Simulation summary

AgMg(110) on AlF3(11−20) (rhombohedral trifluoride structure)
functional: r2SCAN+rVV10
spacing: 1.60 Å

ZnF2(110)–Pb(111) interface
functional: r2SCAN+rVV10
spacing: 2.32 Å

tetragonal zirconia-structured ZrO2(001)–Mo(110) interface
functional: r2SCAN+rVV10
spacing: 1.46 Å

YOF(0001)–NiAl(110) interface
functional: r2SCAN+rVV10
spacing: 2.07 Å

SrO-ended SrTiO3(001)–Pt(001) interface
functional: r2SCAN+rVV10
spacing: 2.43 Å

Mo2C(110)–Pt(001) interface
functional: r2SCAN+rVV10
spacing: 1.78 Å

baddeleyite-structured ZrO2(−111)–Pt(001) interface
functional: r2SCAN+rVV10
spacing: 1.57 Å

LiGaO2(100)–Zn(0001) interface
functional: r2SCAN+rVV10
spacing: 2.19 Å

Ta3N5(110)–Co(0001) interface
functional: r2SCAN+rVV10
spacing: 1.46 Å

AlF3(10−10)–Al(111) interface
functional: r2SCAN+rVV10
spacing: 2.78 Å

Hf(0001) on Sn-ended SrSnO3(010) (orthorhombic perovskite structure)
functional: r2SCAN+rVV10
remark: the interface didn't stay intact
spacing: -0.44 Å

CaZrO3(001)–Re(0001) interface
functional: r2SCAN+rVV10
spacing: 1.55 Å